First-principles data

amorphous SiO2 with 4.1 OH per nm², reaction [C2H3O2]* + Hf(NEtMe)4 → NEtMe* + [C2H3O2]Hf(NEtMe)3 (Hf(NEtMe)4 = tetrakis(ethylmethylamido)hafnium) at a full inhibitor layer of acetic acid (bound by AcOH + OH* → C2H3O2* + H2O; 3.4 per nm²), less one molecule per cell,, 1.45 nm² cell, gas at 10 Pa by transition-state theory on rev-vdW-DF2//r²SCAN+rVV10 (remark: not checked against measurements; from a constrained structure, not a true saddle; one patch of a glass that a learned potential made; the slab has a lower form; with estimated vibrations) -> decadic logarithm of the rate coefficient in s⁻¹ for reaction out of the adsorbed state at 250 °C 6.2